In-Zn-O in the amorphous phase (In:Zn at. ratio 1:1), O atom (neighbours Zn at 1.93 Å (which has 4 O), In at 2.04 Å (5 O), In at 2.13 Å (6 O)), quenched sample no. 1, free of defects, convolved with a 1 eV broadening function, energies calibrated on the observed peak of ZnO
functional: r2SCAN with half a core hole
remark: not checked against measurements; a learned potential made the glass
oxygen K-edge photoabsorption cross section at peak 1 of 4: 0.97 Mb
σ_abs at O K-edge peak 2 of 4: 0.84 Mb
O K-edge XANES peak cross-section (peak 3 of 4): 0.83 Mb
σ_peak (O K-edge, peak 4 of 4): 0.50 Mb